Simulation summary

compound & symmetry & case & method & result \\
\hline
AlN & P6$_{3}$mc, #186 & recoil event initiated on the nitrogen sublattice, wurtzite structure, bonded to 4 Al, 192-atom cell at 0 K, kicked along [0.45 -1 0.55 0.56], 32° from pointing at a bonded neighbour, on a line that passes 1.0 Å from the Al atom 1.6 Å ahead, one trajectory after a recoil of 22.6 eV & r²SCAN molecular dynamics & PKA displacement at t = 26.71 fs 2.47 Å; PKA displacement at t = 38.42 fs 3.05 Å; PKA displacement at t = 58.34 fs 3.62 Å; PKA displacement at t = 87.94 fs 3.42 Å; PKA displacement at t = 132.23 fs 3.89 Å; PKA displacement at t = 195.26 fs 3.61 Å \\
HfO2 & - & recoiling O atom, monoclinic baddeleyite structure, axes a < b < c, β = 99°, bonded to 4 Hf, 192-atom cell at 0 K, kicked along [0.17 -1 0.28], 30° from pointing at a bonded neighbour, on a line that passes 1.1 Å from the Hf atom 1.9 Å ahead, one trajectory after a recoil of 35.7 eV & r²SCAN molecular dynamics & PKA displacement at t = 27.34 fs 2.82 Å; PKA displacement at t = 41.64 fs 2.43 Å; PKA displacement at t = 61.53 fs 2.35 Å; PKA displacement at t = 93.53 fs 2.12 Å; PKA displacement at t = 139.62 fs 1.30 Å; PKA displacement at t = 208.91 fs 0.89 Å \\
C & Fd$\bar{3}$m, #227 & recoil event initiated on the carbon sublattice, bonded to 4 C, 184-atom cell at 0 K, kicked about 3° off [100], 52° from pointing at a bonded neighbour, on a line that passes 0.2 Å from the C atom 3.5 Å ahead, one trajectory after a recoil of 32.6 eV & r²SCAN molecular dynamics & PKA displacement at t = 2.46 fs 0.54 Å; PKA displacement at t = 3.47 fs 0.75 Å; PKA displacement at t = 5.11 fs 1.04 Å; PKA displacement at t = 7.64 fs 1.43 Å; PKA displacement at t = 10.6 fs 1.81 Å; PKA displacement at t = 16.59 fs 2.26 Å \\
Si$_{3}$N$_{4}$ & - & recoil event initiated on the nitrogen sublattice, β-Si3N4 structure, off the threefold axes, bonded to 3 Si, 182-atom cell at 0 K, kicked along [-0.17 0.03 0.14 1], 56° from pointing at a bonded neighbour, on a line that passes 1.4 Å from the Si atom 1.0 Å ahead, one trajectory after a recoil of 20.6 eV & r²SCAN molecular dynamics & PKA displacement at t = 2.67 fs 0.44 Å; PKA displacement at t = 4.02 fs 0.65 Å; PKA displacement at t = 5.41 fs 0.86 Å; PKA displacement at t = 7.64 fs 1.16 Å; PKA displacement at t = 11.77 fs 1.66 Å; PKA displacement at t = 17.56 fs 2.26 Å \\
Si & Fd$\bar{3}$m, #227 & recoil event initiated on the silicon sublattice, bonded to 4 Si, 144-atom cell at 0 K, kicked along [-0.6 1 -0.49], 18° from pointing at a bonded neighbour, on a line that passes 0.7 Å from the Si atom 2.2 Å ahead, one trajectory after a recoil of 14.3 eV & r²SCAN molecular dynamics & PKA displacement at t = 37.55 fs 1.36 Å; PKA displacement at t = 55.81 fs 1.37 Å \\
Al$_{2}$O$_{3}$ & - & recoil event initiated on the aluminum sublattice, corundum structure, bonded to 6 O, 190-atom cell at 0 K, kicked along [1 -0.1 -0.9 0.02], 42° from pointing at a bonded neighbour, on a line that passes 0.5 Å from the Al atom 2.8 Å ahead, one trajectory after a recoil of 88.7 eV & r²SCAN molecular dynamics & PKA displacement at t = 3.13 fs 0.78 Å; PKA displacement at t = 4.98 fs 1.20 Å; PKA displacement at t = 7.49 fs 1.71 Å; PKA displacement at t = 11.15 fs 2.23 Å; PKA displacement at t = 16.17 fs 2.57 Å; PKA displacement at t = 24.49 fs 2.70 Å \\
SiC & P6$_{3}$mc, #186 & recoil event initiated on the carbon sublattice, 4H polytype, on one of the polytype's inequivalent sites, bonded to 4 Si, 192-atom cell at 0 K, kicked along [-0.03 -0.97 1 0.8], 57° from pointing at a bonded neighbour, on a line that passes 1.6 Å from the Si atom 4.1 Å ahead, one trajectory after a recoil of 22.6 eV & r²SCAN molecular dynamics & PKA displacement at t = 272.11 fs 3.80 Å; PKA displacement at t = 407.2 fs 3.68 Å \\
Ge & Fd$\bar{3}$m, #227 & recoil event initiated on the germanium sublattice, bonded to 4 Ge, 144-atom cell at 0 K, kicked about 3° off [111], 3° from pointing at a bonded neighbour, on a line that passes 0.1 Å from the Ge atom 2.5 Å ahead, one trajectory after a recoil of 11.9 eV & r²SCAN molecular dynamics & PKA displacement at t = 59.36 fs 0.60 Å; PKA displacement at t = 89.69 fs 0.24 Å; PKA displacement at t = 136.51 fs 0.19 Å; PKA displacement at t = 204.01 fs 0.37 Å; PKA displacement at t = 301.51 fs 0.43 Å; PKA displacement at t = 444.01 fs 0.53 Å \\